Calculated properties

With PET-OMat-S (machine-learned potential), we obtain for NbNiCo2 (P4/mmm) a polycrystalline shear modulus in the Voigt-Reuss-Hill approximation of 109.2 GPa, an E_Hill of 278.1 GPa, a C11 of 309.1 GPa, a C12 of 143.3 GPa, a C13 of 157.2 GPa and a C33 of 304.7 GPa.
With PET-OMat-S (machine-learned potential), we obtain for HfFeCoIn (F-43m) a polycrystalline shear modulus in the Voigt-Reuss-Hill approximation of 89.54 GPa, an E_Hill of 224.8 GPa, a C11 of 263.6 GPa, a C12 of 97.51 GPa, a C44 of 94.14 GPa and a polycrystalline Poisson's ratio ν (Hill average) of 0.255.
With EAM (force field), we obtain for Co2Cu3Ni3 (Pm) a polycrystalline shear modulus in the Voigt-Reuss-Hill approximation of 72.25 GPa, an E_Hill of 188.2 GPa, a polycrystalline Poisson's ratio ν (Hill average) of 0.302, a polycrystalline longitudinal sound velocity of 5.348 km/s, a shear sound speed (polycrystalline) of 2.846 km/s and an elastic-constant Debye temperature TD of 422.2 K.
Calculations on C5H8BrIN2OTe (P-1) with rVV10 yield a polycrystalline shear modulus in the Voigt-Reuss-Hill approximation of 5.75 GPa, an E_Hill of 15.30 GPa and a polycrystalline Poisson's ratio ν (Hill average) of 0.330.
Calculations on SnGe14Si (P3m1) with PET-OMat-S (machine-learned potential) yield a polycrystalline shear modulus in the Voigt-Reuss-Hill approximation of 39.58 GPa, an E_Hill of 95.50 GPa, a C11 of 109.3 GPa, a C12 of 30.75 GPa, a C13 of 20.24 GPa and a C33 of 127.2 GPa.
Calculations on CoRhAu (P4/nmm) with MACE-MPA-0 (machine-learned potential) yield a polycrystalline shear modulus in the Voigt-Reuss-Hill approximation of 54.22 GPa, an E_Hill of 146.8 GPa, a C11 of 270.1 GPa, a C12 of 93.78 GPa, a C13 of 140.2 GPa and a C33 of 220.2 GPa.
Calculations on Sr2SeI2 (R-3m) with rVV10 yield a polycrystalline shear modulus in the Voigt-Reuss-Hill approximation of 11.29 GPa, an E_Hill of 28.78 GPa, a C11 of 42.78 GPa, a C12 of 12.41 GPa and a C13 of 13.24 GPa.
With Stillinger-Weber (force field), we obtain for Hg4SSe2Te (C2) a polycrystalline shear modulus in the Voigt-Reuss-Hill approximation of 18.37 GPa, an E_Hill of 49.35 GPa, a max. Γ phonon freq. (computed cell) of 332.2 cm⁻¹, an energy relative to the P-4m2 ordering of -0.289 meV atom⁻¹, a polycrystalline Poisson's ratio ν (Hill average) of 0.343 and a polycrystalline longitudinal sound velocity of 3.079 km/s.
With EAM (force field), we obtain for TiAg8 (I4/mmm) a polycrystalline shear modulus in the Voigt-Reuss-Hill approximation of 30.09 GPa, an E_Hill of 81.61 GPa, a C11 of 147.6 GPa, a C12 of 51.93 GPa, a C13 of 84.35 GPa and a C33 of 114.4 GPa.
Calculations on GdGaO3 (Pm-3m) with MACE-MPA-0 (machine-learned potential) yield a polycrystalline shear modulus in the Voigt-Reuss-Hill approximation of 87.14 GPa, an E_Hill of 226.0 GPa, a C11 of 309.7 GPa, a C12 of 123.3 GPa, a C44 of 83.34 GPa and a polycrystalline Poisson's ratio ν (Hill average) of 0.297.
Calculations on Co2PtCu4 (Imm2) with EAM (force field) yield a polycrystalline shear modulus in the Voigt-Reuss-Hill approximation of 52.31 GPa, an E_Hill of 139.8 GPa, a polycrystalline Poisson's ratio ν (Hill average) of 0.337, a polycrystalline longitudinal sound velocity of 4.320 km/s, a shear sound speed (polycrystalline) of 2.144 km/s and an elastic-constant Debye temperature TD of 314.5 K.
Calculations on RbKGeF6 (P312) with PET-MAD-S 1.6 (machine-learned potential) yield a polycrystalline shear modulus in the Voigt-Reuss-Hill approximation of 8.70 GPa, an E_Hill of 22.80 GPa, a C11 of 46.15 GPa, a C12 of 30.19 GPa, a C13 of 11.85 GPa and a C33 of 16.85 GPa.
With PET-OMat-S (machine-learned potential), we obtain for Cs2AuSb (Cmcm) a polycrystalline shear modulus in the Voigt-Reuss-Hill approximation of 6.04 GPa, an E_Hill of 15.75 GPa, a polycrystalline Poisson's ratio ν (Hill average) of 0.305, a polycrystalline longitudinal sound velocity of 1.970 km/s, a shear sound speed (polycrystalline) of 1.044 km/s and an elastic-constant Debye temperature TD of 98.54 K.
With r²SCAN+D3(BJ), we obtain for rhombohedral InSe a polycrystalline shear modulus in the Voigt-Reuss-Hill approximation of 15.08 GPa, an E_Hill of 38.07 GPa, an E − E(P63/mmc) of -0.36 meV atom⁻¹ and a polycrystalline Poisson's ratio ν (Hill average) of 0.262.
Calculations on MnFe2PdPt2 (P4mm) (at the lattice parameters of MnFe2PdNi2) with MACE-MPA-0 (machine-learned potential) yield a polycrystalline shear modulus in the Voigt-Reuss-Hill approximation of 131.7 GPa, an E_Hill of 346.6 GPa, a C11 of 481.8 GPa, a C12 of 141.1 GPa, a C13 of 284.0 GPa and a C33 of 491.6 GPa.
Calculations on Pt3CuAl4 (Pmmm) with PET-OMat-S (machine-learned potential) yield a polycrystalline shear modulus in the Voigt-Reuss-Hill approximation of 44.42 GPa, an E_Hill of 122.1 GPa, a polycrystalline Poisson's ratio ν (Hill average) of 0.375, a polycrystalline longitudinal sound velocity of 4.507 km/s, a shear sound speed (polycrystalline) of 2.018 km/s and an elastic-constant Debye temperature TD of 278.6 K.
Calculations on MnRh2Pb4 (P4/mmm) with MACE-MPA-0 (machine-learned potential) (remark: not the ground state) yield a polycrystalline shear modulus in the Voigt-Reuss-Hill approximation of 22.16 GPa, an E_Hill of 60.16 GPa, a C11 of 104.9 GPa, a C12 of 57.75 GPa, a C13 of 50.78 GPa and a C33 of 104.5 GPa.
Calculations on Y6ScGaN8 (P2/m) with SevenNet-l3i5 (machine-learned potential) yield a polycrystalline shear modulus in the Voigt-Reuss-Hill approximation of 92.40 GPa, an E_Hill of 233.6 GPa, a polycrystalline Poisson's ratio ν (Hill average) of 0.264, a polycrystalline longitudinal sound velocity of 7.105 km/s, a shear sound speed (polycrystalline) of 4.021 km/s and an elastic-constant Debye temperature TD of 555.0 K.
With SevenNet-l3i5 (machine-learned potential), we obtain for Co2PtNi4 (Imm2) a polycrystalline shear modulus in the Voigt-Reuss-Hill approximation of 90.77 GPa, an E_Hill of 242.0 GPa, a polycrystalline Poisson's ratio ν (Hill average) of 0.333, a polycrystalline longitudinal sound velocity of 5.682 km/s, a shear sound speed (polycrystalline) of 2.844 km/s and an elastic-constant Debye temperature TD of 419.9 K.
With PET-MAD-S 1.6 (machine-learned potential), we obtain for V5Si (Cmmm) a polycrystalline shear modulus in the Voigt-Reuss-Hill approximation of 64.30 GPa, an E_Hill of 171.9 GPa, a polycrystalline Poisson's ratio ν (Hill average) of 0.336, a polycrystalline longitudinal sound velocity of 6.622 km/s, a shear sound speed (polycrystalline) of 3.288 km/s and an elastic-constant Debye temperature TD of 465.4 K.
Calculations on delafossite ScCuO2 (R-3m) with DFT-r2SCAN yield a polycrystalline shear modulus in the Voigt-Reuss-Hill approximation of 46.83 GPa, an E_Hill of 127.2 GPa, a C11 of 222.0 GPa, a C12 of 72.61 GPa and a C13 of 105.6 GPa.
With GFN1-xTB (tight binding), we obtain for W2SSe3 (P3m1) a polycrystalline shear modulus in the Voigt-Reuss-Hill approximation of 40.09 GPa, an E_Hill of 97.30 GPa, a C11 of 189.5 GPa, a C12 of 26.57 GPa and a C13 of 12.27 GPa.
With rVV10, we obtain for C6H5IN2 (P-1) a polycrystalline shear modulus in the Voigt-Reuss-Hill approximation of 3.92 GPa, an E_Hill of 10.24 GPa and a polycrystalline Poisson's ratio ν (Hill average) of 0.305.
With PET-OMat-S (machine-learned potential), we obtain for InGa3AsBi3 (Amm2) a polycrystalline shear modulus in the Voigt-Reuss-Hill approximation of 19.44 GPa, an E_Hill of 49.63 GPa, a polycrystalline Poisson's ratio ν (Hill average) of 0.277, a polycrystalline longitudinal sound velocity of 3.107 km/s, a shear sound speed (polycrystalline) of 1.726 km/s and an elastic-constant Debye temperature TD of 179.1 K.
With PET-OMat-S (machine-learned potential), we obtain for ScVMo4 (C2/m) a polycrystalline shear modulus in the Voigt-Reuss-Hill approximation of 58.42 GPa, an E_Hill of 157.8 GPa, a polycrystalline Poisson's ratio ν (Hill average) of 0.350, a polycrystalline longitudinal sound velocity of 5.537 km/s, a shear sound speed (polycrystalline) of 2.657 km/s and an elastic-constant Debye temperature TD of 352.7 K.
Calculations on RbInBiH (P3m1) with rev-vdW-DF2 yield a polycrystalline shear modulus in the Voigt-Reuss-Hill approximation of 11.62 GPa, an E_Hill of 29.02 GPa, a C11 of 49.66 GPa, a C12 of 17.76 GPa, a C13 of 10.48 GPa and a C33 of 19.06 GPa.
Calculations on Y4SiSe3 (I4/mmm) with PET-OMat-S (machine-learned potential) yield a polycrystalline shear modulus in the Voigt-Reuss-Hill approximation of 42.13 GPa, an E_Hill of 105.8 GPa, a C11 of 184.8 GPa, a C12 of 19.37 GPa, a C13 of 19.65 GPa and a C33 of 165.4 GPa.
With r²SCAN+D3(BJ), we obtain for C16H4F6P2S2 (P-1) a polycrystalline shear modulus in the Voigt-Reuss-Hill approximation of 7.04 GPa, an E_Hill of 18.02 GPa and a polycrystalline Poisson's ratio ν (Hill average) of 0.279.
With MACE-MPA-0 (machine-learned potential), we obtain for CdFe3N4 (Pc) a polycrystalline shear modulus in the Voigt-Reuss-Hill approximation of 32.69 GPa, an E_Hill of 87.55 GPa, a polycrystalline Poisson's ratio ν (Hill average) of 0.339, a polycrystalline longitudinal sound velocity of 4.625 km/s, a shear sound speed (polycrystalline) of 2.281 km/s and an elastic-constant Debye temperature TD of 341.8 K.
With rigid-ion Morse (force field), we obtain for SnGe2SiO8 (Cmmm) a polycrystalline shear modulus in the Voigt-Reuss-Hill approximation of 149.2 GPa, an E_Hill of 376.9 GPa, a polycrystalline Poisson's ratio ν (Hill average) of 0.263, a polycrystalline longitudinal sound velocity of 8.819 km/s, a shear sound speed (polycrystalline) of 5.001 km/s and an elastic-constant Debye temperature TD of 775.1 K.
With MACE-MPA-0 (machine-learned potential), we obtain for HfZrGe2O8 (C2/m) a polycrystalline shear modulus in the Voigt-Reuss-Hill approximation of 100.3 GPa, an E_Hill of 256.9 GPa, a polycrystalline Poisson's ratio ν (Hill average) of 0.280, a polycrystalline longitudinal sound velocity of 7.053 km/s, a shear sound speed (polycrystalline) of 3.896 km/s and an elastic-constant Debye temperature TD of 574.8 K.
With PET-MAD-S 1.6 (machine-learned potential), we obtain for ordered Al0.8Ga0.2P (I-4) a polycrystalline shear modulus in the Voigt-Reuss-Hill approximation of 47.85 GPa, an E_Hill of 119.6 GPa, a C11 of 133.6 GPa, a C12 of 47.15 GPa, a C13 of 58.32 GPa and a C33 of 122.7 GPa.